{"formula": "non-crystalline In-Ga oxide of metal composition In:Ga = 3:1", "case": "O atom (bonded to 3 In at 2.11 to 2.22 Å), melt-quench model no. 4, without defects", "xc": "r2SCAN with semicore states", "remark": "such values missed their lab check; a learned potential made the glass", "¹⁷O C_Q [MHz]": 3.83}
{"formula": "second intermediate in the aqueous cleavage of the Si-Si bond of Si(OSiH3)3-SiH3 (a cluster model of silicon under its native oxide) by OH⁻", "case": "3 further explicit waters, etchant at 1 mol/L, associative path; at this point: with the bond broken and a new group on the center", "xc": "ωB97M-V/SMD//B3LYP-D4", "IAO partial charge of the central Si [e]": 1.92, "IAO charge on the leaving Si [e]": -0.26}
{"formula": "GaAs", "sg": "F-43m", "case": "in tension along [100], other stresses relaxed", "xc": "r2SCAN", "σ_true (tension, ε = 30%) [GPa]": 20.9, "σ_true (tension, ε = 32.5%) [GPa]": 21.0, "σ_true (tension, ε = 35%) [GPa]": 20.4}
{"formula": "monoclinic P21/c Hf0.75Zr0.25O2 with 3.12% cation-site Ba doping and 1.56% of O sites vacant for charge compensation", "case": "0 GPa, Hf23Zr8BaO63 quasirandom supercell, single configuration", "xc": "LDA", "mean static k value at fixed strain": 18.2, "ε_min^S (static, smallest principal value)": 15.0, "intermediate principal static dielectric constant at constant strain": 19.3, "largest eigenvalue of the static dielectric tensor at fixed strain": 20.4}
{"formula": "amorphous SiO2 surface with an OH density of 4.1 nm⁻²", "case": "reaction O-H* + Hf(OtBu)4 → O-Hf(OtBu)3* + tBuOH (Hf(OtBu)4 = tetrakis(tert-butoxo)hafnium) at a full inhibitor layer of butylphosphonic acid (bound by BuPO3H2 + OH* → PC4H10O3* + H2O; 3.4 per nm²), less one molecule per cell,, slab cell with a surface area of 1.45 nm²", "xc": "r2SCAN+rVV10", "remark": "not checked against measurements; from a constrained structure, not a true saddle; one patch of a glass that a learned potential made; the slab has a lower form", "ΔETS (vs. separated reactants) [eV]": 0.64, "activation barrier from the adsorbed state [eV]": 1.85}
{"formula": "low-density a-InGaZnO4 model with ρ = 5.24 g·cm⁻³", "case": "O atom (bonded to 3 Ga; 3.66 Å from the defect) at interstitial H (charge -1; as H on metal; nearest metals Ga at 1.5 Å, Zn at 2.7 Å, Ga at 2.8 Å, Ga at 3.0 Å and In at 3.0 Å)", "xc": "HSE06 on r2SCAN geometries", "remark": "such values missed their lab check; a learned potential made the glass; usually not the lowest form at this charge", "¹⁷O C_Q [MHz]": 6.29}
{"formula": "uncovered (0001) face of ruthenium", "case": "C atom (bonded to O and W, and to 3 Ru of the surface; one of 2 alike) of intact adsorbed W(CO)6, 0.99 nm⁻² coverage", "xc": "r2SCAN+rVV10", "remark": "at best metastable, as a reacted form is lower", "d(C–O) [Å]": 1.25, "d(C–W) [Å]": 2.40, "length of the shortest bond from carbon to surface ruthenium [Å]": 2.05, "d_max(C–Ru) to the surface [Å]": 2.22, "vertical distance above the highest heavy atom of the adsorbate-free surface [Å]": 1.5}
{"formula": "non-crystalline In–Ga–Zn oxide with [In]:[Ga]:[Zn] = 5:1:6", "case": "O atom (bonded to 2 In and 2 Zn; 3.03 Å from the defect) at an O vacancy holding one H (charge -1; as H on metal; the missing O was bonded to 2 In and 2 Zn; nearest metals Zn at 1.8 Å, In at 2.0 Å, Zn at 2.3 Å, In at 2.7 Å and In at 3.7 Å)", "xc": "HSE06 on r2SCAN geometries", "remark": "such values missed their lab check; a learned potential made the glass; it may ionize in a larger cell; metals trap two of the electrons, and in HSE06 such forms are almost never as stable as charge +1", "¹⁷O C_Q [MHz]": -2.20}
{"formula": "polar orthorhombic HfO2 (space group 29) with cation-site Mg at 3.12% and compensating O vacancies on 1.56% of the O sublattice", "case": "Hf31MgO63 SQS supercell, one configuration, matched to the polar phase's (111) plane at +3% biaxial strain, own lowest-energy orientation", "xc": "LDA", "remark": "not checked against measurements", "computed Eg (counting any defect levels) [eV]": 3.8}
{"formula": "molybdenite (MoS2)", "sg": "P63/mmc", "case": "Fe_i, using elemental reference phases for the atomic chemical potentials", "xc": "rev-vdW-DF2 with HSE06 band edges", "remark": "a lower state may be missing; not checked against measurements", "formation energy with the Fermi level at midgap [eV]": 1.68, "thermodynamically stable charge state at EF = E_VBM + Eg/2 [e]": 0.00}
{"formula": "Ni(cyclo[C(CHCH3)CHCHCHCH]) adsorbed on Al/Ni-terminated NiAl(110) precovered with 2.1 I per nm²", "case": "lateral cell area: 0.94 nm²", "xc": "rev-vdW-DF2", "shortest bond from adsorbate Ni to surface Ni [Å]": 2.36, "d(Ni_ads–Al_surf), shortest [Å]": 2.45, "d(C_ads–Al_surf), shortest [Å]": 2.12, "maximum C–C bond distance in the adsorbate [Å]": 1.53, "longest Ni-C bond length in the adsorbate [Å]": 2.20}
{"formula": "Pt on free-standing divacancy graphene", "xc": "rev-vdW-DF2 on r2SCAN+rVV10 geometries", "remark": "the same calculation in r2SCAN+rVV10 missed its lab check", "maximum binding energy over all sites, relative to the free atom (positive = bound) [eV]": 7.09, "energy of the transition state for crossing the sheet, with the free atom as zero [eV]": -6.91, "ΔE at the most stable site, relative to an adatom on the defect-free sheet [eV]": -5.24, "ETS for penetration vs. adatom on the pristine sheet [eV]": -5.06}
{"formula": "bare Mo(110)", "case": "F atom (in F3Si; bonded to Si, and to Mo of the surface; one of 2 alike) of reacted SiF4 (split into F3Si (on Mo) and F (on Mo)), coverage 0.89 per nm²", "xc": "r2SCAN+rVV10", "remark": "other products may be lower", "d(F–Si) [Å]": 1.66, "length of the F-Mo bond to the substrate [Å]": 2.41, "vertical distance above the highest heavy atom of the adsorbate-free surface [Å]": 2.4}
{"formula": "fluorine-passivated Si(100)-2×1 surface with one fluorine atom on each dimer atom", "case": "etch step F2(g) → F (on a further Si and a further Si) + F (on a further Si), with the surface's Si-Si parted (the first reaction of F2 near the Sn-Si back bond of (*Si)SnF3; once the site has reacted with 2 F2; Sn in place of the reacting Si atom), 1.18 nm² slab model", "xc": "rev-vdW-DF2//r2SCAN+rVV10", "remark": "not checked against measurements", "initial-state adsorption energy Ead (negative for binding) [eV]": -0.11, "reaction energy from separated reactants to product [eV]": -5.50}
{"formula": "an isolated pair of neutral Ge and Br atoms", "case": "lowest electronic state found, spin-unrestricted", "xc": "scalar-relativistic r2SCAN", "2M_S at R = 2 Å": 1}
{"formula": "Al3Sc", "sg": "Pm-3m", "case": "Mo on Al's site at the coherent twin boundary on (111), mirror twin", "xc": "r2SCAN (VASP)", "relaxation volume Ω_rel in the bulk-like region distant from the fault [Å^3]": 2.8}